DFT results

Ni3Ag6Sn2Bi intermetallic in P3m1 / HSE03 / V/N 17.5 Å³ per atom